Simulation summary

* tetragonal CaMg4Au2 (P4_2/mnm, No. 136): r2SCAN meta-GGA spectral extent of optical hyperbolicity 0.00 eV, average interband ε₂ between 800 and 2500 nm 53